DFT results

At the HSE06+D3(BJ) level, Ga2 In2 Se1 Te5 (space group Cm) shows a calculated E_gap of 1.0 eV.

At the HSE06 level, As1 Ba1 O6 Rh1 (space group P312) (keeping the BaRhSbO6 lattice) shows a calculated E_gap of 1.6 eV.

At the LDA level, C2 Sn1 Zn1 Zr4 (space group P-6m2) shows a calculated E_gap of 0.0 eV.

According to HSE06, Rh2 Ta1 Zn1 (space group P4/mmm) has a calculated E_gap of 0.0 eV.

According to HSE06, Si4GeSn3 (space group Cmm2) (+1.5% biaxial strain in the (001) plane) (remark: doubtful) has a calculated E_gap of 0.2 eV.

At the B1WC level, Mg1 O4 S1 (space group I-4) (+1% axial strain along [001] at fixed cross-section) shows a calculated E_gap of 7.4 eV.

At the LDA (VWN) level, Al1 As1 Ga2 P2 (space group P-3m1) shows a calculated E_gap of 0.0 eV.

Experimentally, Zn0.6Mg0.4O (alloy, wurtzite, P63mc) has an optical gap of 4.35 eV (film, 298 K, direct-gap plot, excitonic edge, barrier layer, optical transmittance). At the HSE06 level, Mg2Zn3O5 (space group I-4m2) (-3% biaxial strain in the (001) plane) shows a calculated E_gap of 3.1 eV.